First-principles data

At the r2SCAN level, Sc8C2O (C2/m) shows a shortest interatomic distance of 2.207 angstrom.

At the r2SCAN level, Sc6S5 (C2/m) shows a shortest interatomic distance of 2.522 angstrom.

At the HSE06 level, TiSiO4 (P2_1/c) shows a shortest interatomic distance of 1.740 angstrom.

At the r2SCAN level, NiY2Si2 (C2/m) shows a shortest interatomic distance of 2.373 angstrom.

According to r2SCAN, HfY5N6 (C2/m) has a shortest interatomic distance of 2.298 angstrom.

According to r2SCAN, Pt2IrB2 (C2/m) has a shortest interatomic distance of 1.989 angstrom.

At the r2SCAN level, Al4Cu2Ti3 (C2/m) shows a shortest interatomic distance of 2.388 angstrom.

According to HSE06, CuLaCaTe3 (P2_1/m) has a shortest interatomic distance of 2.684 angstrom.

According to HSE06, Ba6PtS5 (C2/m) has a shortest interatomic distance of 3.192 angstrom.

According to r2SCAN, Ga3PAs2 (C2) has a shortest interatomic distance of 2.370 angstrom.

According to r2SCAN, the (11-20) surface of GaSrSiH (P3m1) (6.2 Å thin film) (remark: doubtful) has a shortest interatomic distance of 1.621 angstrom.

According to r2SCAN, TaMoTiC3 (C2/m) has a shortest interatomic distance of 2.172 angstrom.

At the r2SCAN level, ZnMg3Ca (P2_1/m) shows a shortest interatomic distance of 2.765 angstrom.

According to HSE06, GaNa4I5 (C2/m) has a shortest interatomic distance of 3.242 angstrom.

At the r2SCAN level, Sc6GeSe2S3 (C2/m) shows a shortest interatomic distance of 2.595 angstrom.

At the r2SCAN level, Pd3Ag2Sn (P2/m) shows a shortest interatomic distance of 2.714 angstrom.

According to r2SCAN, Sr2PdGe2 (C2/m) has a shortest interatomic distance of 2.425 angstrom.

At the r2SCAN level, Y6SiTe3S2 (C2/m) shows a shortest interatomic distance of 2.783 angstrom.

According to r2SCAN, TiZrGeSi3 (C2) has a shortest interatomic distance of 2.589 angstrom.

At the PBEsol level, Ni8Pt2Fe (C2/m) shows a shortest interatomic distance of 2.430 angstrom.

At the r2SCAN level, Fe3Ni8 (C2/m) shows a shortest interatomic distance of 2.459 angstrom.

According to HSE06, Sn5S6 (C2/m) has a shortest interatomic distance of 2.555 angstrom.

According to HSE06, Al3Ga2InP6 (C2) has a shortest interatomic distance of 2.363 angstrom.

At the r2SCAN level, Pb4SSe2Te (C2/m) shows a shortest interatomic distance of 3.029 angstrom.